Computed values

| crystal | functional | remark | zero-frequency dielectric constant |
|---|---|---|---|
| non-crystalline Hf0.61Y0.39O1.27N0.36 | r2SCAN | a learned potential made the glass | 21.4 |
| non-crystalline Si0.66Mg0.19Zr0.15O1.5N0.2 | r2SCAN | a learned potential made the glass | 7.59 |
| non-crystalline In2O3/Ga2O3-doped ZnO (14.8 mol% In2O3 and 8.6 mol% Ga2O3) | r2SCAN | a learned potential made the glass | 13.6 |
| amorphous Si52Ca48 oxynitride with 10% N | r2SCAN | a learned potential made the glass | 9.14 |
| non-crystalline Nb2O5–TiO2–WO3–SiO2 (28.2 mol% Nb2O5, 48.7 mol% TiO2, 14.1 mol% WO3, 9 mol% SiO2) | r2SCAN | a learned potential made the glass | 20.3 |
| non-crystalline Se57Ge29Ga14 | r2SCAN | a learned potential made the glass | 15.2 |
| amorphous Ge15As7Se64Te14 | r2SCAN | a learned potential made the glass | 10.8 |
| non-crystalline HfO2–Nb2O5–Al2O3 (76.5 mol% HfO2, 12.3 mol% Nb2O5, 11.1 mol% Al2O3) | r2SCAN | a learned potential made the glass | 21.5 |
| non-crystalline Ta2O5–TiO2–ZrO2 (39.9 mol% Ta2O5, 32.2 mol% TiO2, 28 mol% ZrO2) | r2SCAN | a learned potential made the glass | 23.4 |
| non-crystalline In2O3-ZnO-SnO2 (33.3 mol% In2O3 and 16 mol% SnO2, balance ZnO) | r2SCAN | a learned potential made the glass | 14.5 |
| non-crystalline Ta2O5–SiO2–La2O3 (64.9 mol% Ta2O5, 24.6 mol% SiO2, 10.5 mol% La2O3) | r2SCAN | a learned potential made the glass | 16.9 |
| non-crystalline TiO2–Ga2O3–PbO–TeO2 (32.4 mol% TiO2, 11.7 mol% Ga2O3, 21.2 mol% PbO, 34.6 mol% TeO2) | r2SCAN | a learned potential made the glass | 19.3 |